First-principles data

a Σ3(112) grain boundary in Cu
functional: LDA (CP2K, on a learned potential's structure, transmission mesh ang: 180)
RA product: 0.1047 fΩ m²